DFT results

Task: estimate the optB88-vdW//rev-vdW-DF2 result for N2O adsorbed on Ir(111) precovered with 2.5 Me-amd per nm² (1.61 nm² cell, Me-amd: N,N'-dimethylacetamidinate) (remark: the same calculation in rev-vdW-DF2 missed its lab check on clean surfaces; the clean surface's cell may differ in width).
Answer: adsorption energy relative to that on the clean surface (positive = destabilized) -0.55 eV